DFT results

crystal & case & functional & remark & result \\
\hline
Si(100)-(2×1) slab fully H-capped at the dimers, one H per dimer atom & etch step (*Si)SiCl3 + HCl(g) → *SiH + SiCl4(g) (HCl breaking the last Si-Si back bond; once the site has reacted with 2 HCl), cell area 1.18 nm² & transition-state theory on rev-vdW-DF2//r2SCAN+rVV10 & r2SCAN+rVV10 missed its lab check on barriers; a lower path may exist; other bonds change too & lg(r/s⁻¹) per free surface site at 25 °C, starting from the gas at a pressure of 1 Torr -28.7; lg(r/s⁻¹) per free surface site at 250 °C, starting from the gas at a pressure of 1 Torr -15.1; lg(r/s⁻¹) per free surface site at 600 °C, starting from the gas at a pressure of 1 Torr -7.8; log10 of the first-order rate constant in s⁻¹ for reaction of the adsorbed reactant at 25 °C -22.3; log10 of the first-order rate constant in s⁻¹ for reaction of the adsorbed reactant at 250 °C -7.8 \\
clean Si(001)-(2×1) & reaction Si2H6(g) → Si2H5* + H* (dissociative adsorption; Si2H5 goes to the Ge atom and H to the Si atom) at neighbouring atoms of two dimers in one row (bare Si and bare Ge), surface supercell of 2.36 nm² & transition-state theory on rev-vdW-DF2//r2SCAN+rVV10 & r2SCAN+rVV10 missed its lab check on barriers; a state with two lone dangling bonds may have a lower, spin-polarized form & log rate (base 10, s⁻¹ per free site) with the gas at 1 Torr as the initial state, at 400 °C 2.4; log rate (base 10, s⁻¹ per free site) with the gas at 1 Torr as the initial state, at 600 °C 2.3; log rate (base 10, s⁻¹ per free site) with the gas at 1 Torr as the initial state, at 800 °C 2.3; log rate (base 10, s⁻¹ per free site) with the gas at 1 Torr as the initial state, at 1000 °C 2.3; log₁₀ of the first-order rate constant for reaction from the adsorbed state, in s⁻¹, at 400 °C 9.2; log₁₀ of the first-order rate constant for reaction from the adsorbed state, in s⁻¹, at 600 °C 9.9 \\
(110)-oriented NiAl with a clean surface & etch step SF6(g) → 2 F (each on 1 Al) + SF4 (on 1 Ni), where the SF4 is held only through its F, with no bond from its S to the surface (SF6 breaking its S-F bond), cell area 0.92 nm² & transition-state theory on rev-vdW-DF2//r2SCAN+rVV10 & not checked against measurements; a structure isn't fully relaxed & lg(r/s⁻¹) per free surface site at 25 °C, starting from the gas at a pressure of 1 Torr 4.1; lg(r/s⁻¹) per free surface site at 250 °C, starting from the gas at a pressure of 1 Torr 4.0; lg(r/s⁻¹) per free surface site at 600 °C, starting from the gas at a pressure of 1 Torr 4.2 \\
bare In0.5Ga0.5As(110) & etch step *InCl2 + Cl2(g) → *InCl2-Cl + Cl (on 1 As and 1 In) (Cl2 splitting its Cl-Cl bond; once the site has reacted with 2 Cl2), 1.46 nm² cell & transition-state theory on r2SCAN+rVV10 & not checked against measurements; a barrierless path may exist; a lower path may exist; a surface atom is also pulled from its site; the alloy is an ordered stand-in; the saddle may be that of another motion & lg(r/s⁻¹) per free surface site at 600 °C, starting from the gas at a pressure of 1 Torr 4.6; log10 of the rate constant (s⁻¹) from an intermediate at 25 °C 7.1; log10 of the rate constant (s⁻¹) from an intermediate at 250 °C 9.2; log10 of the rate constant (s⁻¹) from an intermediate at 600 °C 10.4 \\
a-InGaZnO4 surface, no adsorbates & etch step CHF3(g) → CHF2 (on 1 O) + F (on 1 Ga) (CHF3 breaking its C-F bond), cell area 1.16 nm² & transition-state theory on HSE06-D3(BJ)//r2SCAN+rVV10 & not checked against measurements; a lower path may exist; one patch of a glass that a learned potential made & lg(r/s⁻¹) per free surface site at 25 °C, starting from the gas at a pressure of 1 Torr -24.6; lg(r/s⁻¹) per free surface site at 250 °C, starting from the gas at a pressure of 1 Torr -13.0; lg(r/s⁻¹) per free surface site at 600 °C, starting from the gas at a pressure of 1 Torr -6.6; log10 of the first-order rate constant in s⁻¹ for reaction of the adsorbed reactant at 25 °C -23.4; log10 of the first-order rate constant in s⁻¹ for reaction of the adsorbed reactant at 250 °C -7.8; log10 of the first-order rate constant in s⁻¹ for reaction of the adsorbed reactant at 600 °C 0.6 \\
fluorine-terminated (0001) surface of α-quartz SiO2 (9.7 F atoms per nm²) & etch step (*O)2SiF2 + HCl(g) → (*O)SiClF2 + *OH (HCl breaking the Si-O back bond), in-plane cell area of 1.44 nm² & transition-state theory on RPBE//r2SCAN+rVV10 & r2SCAN+rVV10 missed its lab check on barriers & log10 of the rate of passage through the TS in s⁻¹ per free site from the gas-phase reactant at 1 Torr and 25 °C -26.6; log10 of the rate of passage through the TS in s⁻¹ per free site from the gas-phase reactant at 1 Torr and 250 °C -14.2; log10 of the rate of passage through the TS in s⁻¹ per free site from the gas-phase reactant at 1 Torr and 600 °C -7.5 \\
NiSi(010) surface without adsorbates (Pnma indexing, shortest axis b) & etch step CH3Cl(g) → CH3 (on 1 Si) + Cl (on 1 Si) (CH3Cl breaking its C-Cl bond), cell area 1.13 nm² & transition-state theory on rev-vdW-DF2//r2SCAN+rVV10 & not checked against measurements; a structure isn't fully relaxed; the surface is metastable, as it has a lower form & lg(r/s⁻¹) per free surface site at 25 °C, starting from the gas at a pressure of 1 Torr -2.3; lg(r/s⁻¹) per free surface site at 250 °C, starting from the gas at a pressure of 1 Torr -0.4; lg(r/s⁻¹) per free surface site at 600 °C, starting from the gas at a pressure of 1 Torr 0.9; log10 of the first-order rate constant in s⁻¹ for reaction of the adsorbed reactant at 25 °C 1.4; log10 of the first-order rate constant in s⁻¹ for reaction of the adsorbed reactant at 250 °C 6.1; log10 of the first-order rate constant in s⁻¹ for reaction of the adsorbed reactant at 600 °C 8.7 \\
F-Ge(100) surface (2×1, 1 F on each dimer atom) & etch step (*Ge)2GeF2 + HF(g) → (*Ge)GeF3 + *GeH (HF breaking the Ge-Ge back bond; once the site has reacted with 1 F2), in-plane cell area of 1.28 nm² & transition-state theory on HSE06-D3(BJ)//r2SCAN+rVV10 & r2SCAN+rVV10 missed its lab check on barriers & log10 of the rate of passage through the TS in s⁻¹ per free site from the gas-phase reactant at 1 Torr and 25 °C -20.3; log10 of the rate of passage through the TS in s⁻¹ per free site from the gas-phase reactant at 1 Torr and 250 °C -10.1; log10 of the rate of passage through the TS in s⁻¹ per free site from the gas-phase reactant at 1 Torr and 600 °C -4.6; base-10 logarithm of the first-order rate constant in s⁻¹ for reaction of the adsorbed reactant at 25 °C -17.2; base-10 logarithm of the first-order rate constant in s⁻¹ for reaction of the adsorbed reactant at 250 °C -4.1; base-10 logarithm of the first-order rate constant in s⁻¹ for reaction of the adsorbed reactant at 600 °C 2.8 \\
fluorinated α-Al2O3(0001) with 15.3 F/nm² & ligand transfer F* + AlCl(CH3)2 → Cl* + AlF(CH3)2, which hands Cl to a top Al atom (originally bonded to 3 O and 3 F), cell area 1.37 nm² & transition-state theory on r2SCAN+rVV10 & this method missed its lab check on barriers; a surface atom is also pulled from its site; the products lie above the transition state & lg(r/s⁻¹) per free surface site at 150 °C, starting from the gas at a pressure of 1 Torr -12.7; lg(r/s⁻¹) per free surface site at 250 °C, starting from the gas at a pressure of 1 Torr -10.1; lg(r/s⁻¹) per free surface site at 350 °C, starting from the gas at a pressure of 1 Torr -8.4; log10 of the first-order rate constant in s⁻¹ for reaction of the adsorbed reactant at 150 °C -4.9; log10 of the first-order rate constant in s⁻¹ for reaction of the adsorbed reactant at 250 °C -1.6; log10 of the first-order rate constant in s⁻¹ for reaction of the adsorbed reactant at 350 °C 0.6 \\
clean InP(110) & reaction SiH4(g) → SiH3* + H* (dissociative adsorption; SiH3 goes to the P atom and H to the In atom) at two bonded surface atoms (bare In and bare P), 1.47 nm² cell & transition-state theory on r2SCAN+rVV10 & this method missed its lab check on barriers & lg(r/s⁻¹) per vacant site for reaction from the gas phase at 400 °C and 1 Torr -3.4; lg(r/s⁻¹) per vacant site for reaction from the gas phase at 550 °C and 1 Torr -2.1; lg(r/s⁻¹) per vacant site for reaction from the gas phase at 700 °C and 1 Torr -1.2; log10 of the first-order rate constant in s⁻¹ for barrier crossing from the adsorbed state at 400 °C 3.2; log10 of the first-order rate constant in s⁻¹ for barrier crossing from the adsorbed state at 550 °C 4.8; log10 of the first-order rate constant in s⁻¹ for barrier crossing from the adsorbed state at 700 °C 5.9 \\
F-terminated m-HfO2(-111) (18.3 F nm⁻²) & ligand transfer F* + BCl3 → Cl* + BFCl2, which hands Cl to a top Hf atom (originally bonded to 5 F and 3 O; already with 2 Cl in place of as many F; already 2.8 Å from its original site), cell area 1.31 nm² & transition-state theory on RPBE//r2SCAN+rVV10 & r2SCAN+rVV10 missed its lab check on barriers; a higher saddle may lie on the way; other bonds change too; the products lie above the transition state; the saddle covers only a later part of the step; the starting surface has a lower form; the surface is metastable, as it has a lower form & lg(r/s⁻¹) per free surface site at 150 °C, starting from the gas at a pressure of 1 Torr -11.4; lg(r/s⁻¹) per free surface site at 250 °C, starting from the gas at a pressure of 1 Torr -9.1; lg(r/s⁻¹) per free surface site at 350 °C, starting from the gas at a pressure of 1 Torr -7.4 \\
GaAs(110) surface without adsorbates & reaction PH3(g) → PH2* + H* (dissociative adsorption; PH2 goes to the Ga atom and H to the As atom) at two top atoms that surface each other across a trough (bare Ga and bare As), surface supercell of 1.35 nm² & transition-state theory on ωB97M-V//r2SCAN+rVV10 & r2SCAN+rVV10 missed its lab check on barriers & log rate (base 10, s⁻¹ per free site) with the gas at 1 Torr as the initial state, at 400 °C 1.2; log rate (base 10, s⁻¹ per free site) with the gas at 1 Torr as the initial state, at 550 °C 1.4; log rate (base 10, s⁻¹ per free site) with the gas at 1 Torr as the initial state, at 700 °C 1.6; log₁₀ of the first-order rate constant for reaction from the adsorbed state, in s⁻¹, at 400 °C 6.1; log₁₀ of the first-order rate constant for reaction from the adsorbed state, in s⁻¹, at 550 °C 7.2; log₁₀ of the first-order rate constant for reaction from the adsorbed state, in s⁻¹, at 700 °C 8.0 \\
β-Si3N4(0001) with 6.0 surface NH2 and 6.0 surface NH species per square nanometre & reaction N-H* + SiCl4 → N-SiCl3* + HCl (first ligand exchange), surface supercell of 1.50 nm² & transition-state theory on r2SCAN+rVV10 & this method missed its lab check on barriers; a lower path may exist & log rate (base 10, s⁻¹ per free site) with the gas at 1 Torr as the initial state, at 100 °C 2.9; log rate (base 10, s⁻¹ per free site) with the gas at 1 Torr as the initial state, at 200 °C 2.3; log rate (base 10, s⁻¹ per free site) with the gas at 1 Torr as the initial state, at 300 °C 2.0; log rate (base 10, s⁻¹ per free site) with the gas at 1 Torr as the initial state, at 400 °C 1.8; log₁₀ of the first-order rate constant for reaction from the adsorbed state, in s⁻¹, at 100 °C 10.3; log₁₀ of the first-order rate constant for reaction from the adsorbed state, in s⁻¹, at 200 °C 10.8 \\
clean Si(001)-(2×1) & reaction SiH2Cl2(g) → SiHCl2* + H* (dissociative adsorption; SiHCl2 goes to the C atom and H to the Si atom) at the two atoms of one dimer (bare Si and bare C), surface supercell of 2.36 nm² & transition-state theory on rev-vdW-DF2//r2SCAN+rVV10 & r2SCAN+rVV10 missed its lab check on barriers & log rate (base 10, s⁻¹ per free site) with the gas at 1 Torr as the initial state, at 400 °C 2.3; log rate (base 10, s⁻¹ per free site) with the gas at 1 Torr as the initial state, at 600 °C 2.1; log rate (base 10, s⁻¹ per free site) with the gas at 1 Torr as the initial state, at 800 °C 2.1; log rate (base 10, s⁻¹ per free site) with the gas at 1 Torr as the initial state, at 1000 °C 2.0; log₁₀ of the first-order rate constant for reaction from the adsorbed state, in s⁻¹, at 400 °C 9.6; log₁₀ of the first-order rate constant for reaction from the adsorbed state, in s⁻¹, at 600 °C 10.1 \\
α-AlF3(01-12) plus one AlF3 unit & ligand transfer F* + BBr3 → Br* + BFBr2, which hands Br to the added Al atom (originally bonded to 5 F), cell area 1.92 nm² & transition-state theory on r2SCAN+rVV10 & this method missed its lab check on barriers; the barrier may be largely the molecule's release from another site & lg(r/s⁻¹) per free surface site at 150 °C, starting from the gas at a pressure of 1 Torr -2.2; lg(r/s⁻¹) per free surface site at 250 °C, starting from the gas at a pressure of 1 Torr -1.7; lg(r/s⁻¹) per free surface site at 350 °C, starting from the gas at a pressure of 1 Torr -1.4; log10 of the first-order rate constant in s⁻¹ for reaction of the adsorbed reactant at 150 °C 1.6; log10 of the first-order rate constant in s⁻¹ for reaction of the adsorbed reactant at 250 °C 3.5; log10 of the first-order rate constant in s⁻¹ for reaction of the adsorbed reactant at 350 °C 4.9 \\